First-principles data

The (110) surface of In2SbBi [I-42d] (7.0 Å film) was studied in DFT-r2SCAN, where its CBM depth below vacuum equals 4.21 eV.

Within DFT-HSE06, a neutral Se-on-Sn antisite (next to 2 S and 2 Se) in a sheet of Sn3Se3S (28-atom cell) (remark: doubtful) is found to have a CBM depth below vacuum of 4.77 eV.

Within SCAN+rVV10, a sheet of orthorhombic CuGeO3 [Pmma] (2 layers) (remark: not the ground state) is found to have a CBM depth below vacuum of 5.70 eV.

The (100) facet of magnesium titanate [P-1, No. 2] (10.0 Å film) was studied in PBEsol+U, where its CBM depth below vacuum equals 1.49 eV.